rev-vdW-DF2 gives tin bismuth niobium oxide (Sn$_{2}$BiNbO$_{6}$) (space group No. 146) (+4.5% uniaxial strain along [11-20]) a hole effective mass (harmonic mean over directions) of 0.719 m0, a ΔE vs. the undeformed cell of 11.14 meV atom⁻¹ and a tension-positive uniaxial stress of 4.493 GPa.
r2SCAN gives YGaF6 (space group Fm-3m) (remark: doubtful) a hole effective mass (harmonic mean over directions) of 3.837 m0.
PBEsol gives α-LiNbWO$_{6}$ a hole effective mass (harmonic mean over directions) of 2.506 m0 and a median optical transition energy E$_{med}$ of 5.478 eV.
vdW-DF-cx predicts that C$_{8}$H$_{2}$I$_{4}$O$_{4}$ (space group No. 12) has a hole effective mass (harmonic mean over directions) of 1.448 m0.
LDA predicts that CdClI (space group No. 11) (+1.2% uniaxial strain along [001]) has a hole effective mass (harmonic mean over directions) of 0.713 m0.
rVV10 predicts that C$_{5}$H$_{8}$Te$_{3}$ (space group No. 15) (at 2 GPa) has a hole effective mass (harmonic mean over directions) of 0.647 m0.
PBEsol gives Li$_{3}$MoO$_{3}$Cl$_{3}$ (space group No. 146) (remark: doubtful) a hole effective mass (harmonic mean over directions) of 0.941 m0.
HISS gives C$_{6}$H$_{4}$BCl$_{3}$N$_{2}$Se (space group No. 12) (at 4.5 GPa) (remark: doubtful) a hole effective mass (harmonic mean over directions) of 1.536 m0.